First-principles data

[hybrid DFT (HSE06)] N on O's site with added H near the interface of amorphous Al2O3 on β-Ga2O3(-201), 3.3 Å inside β-phase Ga2O3 from interface #1 (remark: one site in one model; the passivant doesn't stay bonded at the defect): total spin moment in charge state +5 = 1 μ_B, largest local magnetic moment by Hirshfeld analysis, on N, charge state +5 = 0.52 μ_B
[DD-PBE0 on HSE06 geometries] monoclinic ZrO2 [P21/c], Pt on Zr's site, charge -3, spin 1/2, about C1 symmetry, nucleus: Zr with 7 O at 2.08 to 2.31 Å and 1 Pt at 2.79 Å, 2.79 Å from the atom with the most spin (remark: hardly checked against measurements for such a metal; this charge is never the stable one; the isotropic part is numerically unsure by about 3 MHz; the isotropic part lacks core polarization): ⁹¹Zr Fermi contact term A_iso = 1.77 MHz
[LC-ωPBE-D3(BJ)/SMD//B3LYP-D4] aqueous cleavage of the Si-Si bond of Si(NH2)3-SiH3 (a cluster model of silicon-rich nitride) by water, alternative associative route rather than the lowest found, in neat water with 3 additional explicit waters (remark: this method missed its lab check): ΔG‡ at 25 °C (maximum rise in G from the reactants or any prior minimum) = 79.0 kJ mol⁻¹
[rev-vdW-DF2] clean wz-ZnO(10-10) surface, ordered monolayer of the phosphonic acid C6H6F9O3P (R-PO(OH)2 → RPO3H* + H*, R = 1H,1H,2H,2H-perfluorohexyl, H* on a surface anion), 2.98 molecules/nm², 1 per cell: gauche defect count of the molecular tails = 0 per cell, number of adsorbate–surface bonds averaged over the molecules = 2 per molecule, avg. bond length, adsorbate O to substrate Zn = 1.96 Å